DFT results

Calculations on a pair made of a vanadium dopant on a silicon site and a magnesium dopant on a silicon site in 4H-SiC (4H polytype, charge -1, Cs symmetry, atom: the defect's Mg, with 4 C as neighbours) with DFT (r2SCAN) (remark: the structure may be metastable in r2SCAN) yield an on-site force constant along the stiffest axis (all other atoms fixed) of 15.4 eV/Å², an on-site force constant along the intermediate principal axis (all other atoms fixed) of 13.4 eV/Å² and a self-force constant along the softest principal axis with the rest of the lattice frozen of 12.2 eV/Å².